Simulation summary

[rev-vdW-DF2 on r²SCAN+rVV10 geometries] In2O3 glass, reaction In-O + H2O → In-OH + H-O of one molecule with one In-O bond, at one representative 2.15 Å In–O bond, attacked In coordinated by 5 O, leaving O by 4 In at 96°, 102° and 110° to that bond (remark: the same calculation in r2SCAN+rVV10 missed its lab check on reaction energies; a learned potential made the glass; other bonds change too; the search is unsure in glasses with a metal; the molecule falls apart with no barrier; the attacked bond doesn't fully break; counted from a lower form of the glass): reaction energy relative to the gas-phase molecule and the pristine glass (negative = exothermic) = 0.98 eV
[rev-vdW-DF2] decomposition of surface-bound C2H4 to 2 surface-bound CH2 fragments on the Ru(10-11) facet (remark: not checked against measurements): reaction energy with each species adsorbed separately = -0.31 eV
[RPBE//rev-vdW-DF2] SiH2* → SiH* + H* on Ni(111) (remark: not checked against measurements): reaction energy with each species adsorbed separately = -0.28 eV
[r²SCAN+rVV10] (101)-oriented α-cristobalite SiO2 with single ≡Si–OH groups at a surface concentration of 4.9 nm⁻², reaction O-H* + Ru(EtCp)2 → O-Ru(EtCp)* + EtCpH (Ru(EtCp)2 = bis(ethylcyclopentadienyl)ruthenium) at a full inhibitor layer of (dimethylamino)trimethylsilane (bound by SiMe3(NMe2) + H* → SiC3H9* + C2H7N; 2.5 per nm²), 1.63 nm² of surface per supercell (remark: not checked against measurements): reaction energy to the adsorbed products, relative to the separated reactants = 2.36 eV, reaction energy including product desorption, relative to the separated reactants = 2.39 eV
[optB88-vdW//rev-vdW-DF2] surface reaction between MoCl4* and Si(CH3)3* giving MoCl3* and SiCl(CH3)3* on molybdenum (110) (remark: this method puts whole depositions too far uphill): reaction energy with each species adsorbed separately = 1.68 eV
[r²SCAN+rVV10//rev-vdW-DF2] reaction Al(N(CH3)3)* → Al* + N(CH3)3* on Al-terminated γ-TiAl(110) (remark: this method puts whole depositions too far uphill; the slab's lower magnetic state isn't used): reaction energy with each species adsorbed separately = 0.38 eV
[rev-vdW-DF2//r²SCAN+rVV10] a-Al2O3 (7.2 OH/nm²), reaction O-H* + Ru(EtCp)(dmpd) → O-Ru(dmpd)* + EtCpH (Ru(EtCp)(dmpd) = (2,4-dimethylpentadienyl)(ethylcyclopentadienyl)ruthenium), 1.11 nm² of surface per supercell (remark: not checked against measurements; one patch of a glass that a learned potential made; the slab has a lower form): reaction energy to the adsorbed products, relative to the separated reactants = 0.34 eV, reaction energy including product desorption, relative to the separated reactants = 1.48 eV, desorption energy of the gaseous by-product = 1.14 eV
[RPBE//rev-vdW-DF2] elementary step CH2N(CH)CHC* → CH2N(C)CHC* + H* on the Ni-terminated (100) surface of δ-Ni2Si (axes b < a < c) (remark: not checked against measurements): reaction energy with each species adsorbed separately = 0.41 eV
[r²SCAN+rVV10//rev-vdW-DF2] surface reaction Co(CO)2(NO)_ads → Co(CO)2_ads + NO_ads at the Co/Si-terminated (100) surface of CoSi (remark: this method puts whole depositions too far uphill; the slab's lower magnetic state isn't used): reaction energy with each species adsorbed separately = -0.02 eV
[r²SCAN+rVV10//rev-vdW-DF2] reaction AlCl* → Al* + Cl* on the Al/Ir-terminated IrAl(110) surface (remark: this method puts whole depositions too far uphill): reaction energy with each species adsorbed separately = 1.14 eV
[r²SCAN+rVV10] Si(100)-(2×1) with H-Si-Si-H surface dimers (one H per dimer atom), reaction Si-H* + Hf(MeCp)2Me(OMe) → Si-Hf(MeCp)2Me* + MeOH (Hf(MeCp)2Me(OMe) = methoxo(methyl)bis(methylcyclopentadienyl)hafnium), 1.18 nm² of surface per supercell (remark: not checked against measurements): reaction energy to the adsorbed products, relative to the separated reactants = 0.70 eV, reaction energy including product desorption, relative to the separated reactants = 0.90 eV, desorption energy of the gaseous by-product = 0.20 eV
[r²SCAN+rVV10//rev-vdW-DF2] SiClI* dissociation to SiCl* + I* over the Ru/Si-terminated CsCl-type RuSi(110) slab (remark: not checked against measurements): reaction energy with each species adsorbed separately = -0.45 eV
[RPBE//rev-vdW-DF2] CHNH(a) → CH(a) + NH(a) at the Si-terminated MoSi2(112) surface, tetragonal polymorph (remark: not checked against measurements; the surface itself rearranges): reaction energy with each species adsorbed separately = -1.15 eV
[r²SCAN on r²SCAN+rVV10 geometries] amorphous Si2N2O, reaction Si-O + NH3 → Si-NH2 + H-O of one molecule with one Si-O bond, mean over 3 typical bonds (remark: the same calculation in r2SCAN+rVV10 missed its lab check on reaction energies; a learned potential made the glass; at some sites the attacked bond doesn't fully break): reaction energy relative to the gas-phase molecule and the pristine glass (negative = exothermic) = 1.79 eV
[r²SCAN+rVV10] pristine amorphous HfO2 surface, etch step *OH + *OH → *O + H2O(g) (H2O forming from OH and a neighbouring OH; once the site has reacted with 2 HCl), periodic surface cell, 1.19 nm² in area (remark: not checked against measurements; one patch of a glass that a learned potential made; the initial surface may have a lower form): reaction energy to the separated products = 2.15 eV, ΔE_rxn (to adsorbed products) = 0.83 eV
[rev-vdW-DF2//r²SCAN+rVV10] bare Cu(111), reaction HfCp(NMe2)3 → C11H22HfN3* + H* (by C-H scission; HfCp(NMe2)3 = (cyclopentadienyl)tris(dimethylamido)hafnium) at a full inhibitor layer of 2,2,6,6-tetramethyl-3,5-heptanedione (enol) (bound by Hthd → C11H19O2* + ½ H2; 1.3 per nm²), 1.48 nm² cell (remark: not checked against measurements; a product has no bond to the surface, and might desorb; the inhibitors move aside, over an unknown barrier): reaction energy to the adsorbed products, relative to the separated reactants = 0.26 eV
[RPBE//rev-vdW-DF2] reaction Mo((CH3)3CN)(N(CH3)2)2* → Mo(N(CH3)2)2* + (CH3)3CN* on Mo/N-terminated β-Mo2N(001) (remark: this method puts whole depositions too far uphill): reaction energy with each species adsorbed separately = -0.22 eV
[rev-vdW-DF2] CH3N* dissociation to CH2N* and H* on C54-phase TiSi2(131) with mixed Si/Ti termination (indexed with a < b < c) (remark: not checked against measurements): reaction energy with each species adsorbed separately = 0.34 eV
[RPBE//rev-vdW-DF2] surface reaction CF2C(O)CC(CF3)O_ads → CF3C(O)CCO_ads + CF2_ads over Ir(211) (remark: not checked against measurements): reaction energy with each species adsorbed separately = -0.52 eV
[r²SCAN+rVV10//rev-vdW-DF2] elementary step CH2C(CH)CH2* + * → CH2C(C)CH2* + H* on RuAl(100) with Al termination (remark: not checked against measurements): reaction energy with each species adsorbed separately = 0.59 eV
[r²SCAN+rVV10//rev-vdW-DF2] splitting of adsorbed CO into carbon and oxygen adatoms on the (111) surface of rhodium precovered with 6.0 CO per square nanometer, slab area 1.01 × 10⁻¹⁴ cm² per cell (remark: not checked against measurements; the slab's lower magnetic state isn't used): reaction energy with each species adsorbed separately = 1.26 eV
[optB88-vdW//rev-vdW-DF2] the reaction SiClF2* → SiF2* + Cl* on Si-terminated IrSi(011) (axes b < a < c) (remark: not checked against measurements): reaction energy with each species adsorbed separately = -0.50 eV
[HSE06-D3(BJ)//r²SCAN+rVV10] amorphous Si3N4 surface with 4.3 NH2 nm⁻² and 4.3 NH nm⁻², reaction Ru(tmm)(CO)3 → Ru(tmm)(CO)2* + CO (Ru(tmm)(CO)3 = tricarbonyl(trimethylenemethane)ruthenium) at a full inhibitor layer of benzoic acid (bound by PhCOOH + NH2* → C7H5O2* + NH3; 4.3 per nm²), less one molecule per cell,, 1.16 nm² of surface per supercell (remark: not checked against measurements; its edge-sharing tetrahedra may be unusually reactive; one patch of a glass that a learned potential made; the slab has a lower form): reaction energy to the adsorbed products, relative to the separated reactants = 1.73 eV, reaction energy including product desorption, relative to the separated reactants = 1.90 eV
[rev-vdW-DF2//r²SCAN+rVV10] Si0.5Ge0.5(100), with OH on each dimer's Si and H on its Ge, on alternate sides of the row, reaction O-H* + Hf(NMe2)4 → O-Hf(NMe2)3* + HNMe2 (first ligand exchange), 1.22 nm² cell (remark: not checked against measurements; one random arrangement of the alloy): E_rxn (separated products vs. separated reactants) = -1.42 eV, energy of the adsorbed products relative to the separated reactants, before desorption = -2.24 eV, desorption energy of the gaseous product = 0.81 eV